* trigonal nickel zinc antimonide (Ni₃Zn₂Sb) in No. 164: DFT-r2SCAN bulk modulus 153 GPa